Computed values

* formation of Ti(SiH2Br)Br3 from TiBr4 and SiH2 via gas-phase insertion: ωB97X-D3(BJ) charge on the titanium centre in the product by Hirshfeld partitioning 0.27 e, charge on the silicon centre in the product by Hirshfeld partitioning 0.17 e
* formation of Ti(SiF3)F3 from TiF4 and SiF2 via gas-phase insertion: ωB97X-D3(BJ) charge on the titanium centre in the product by Hirshfeld partitioning 0.69 e, charge on the silicon centre in the product by Hirshfeld partitioning 0.46 e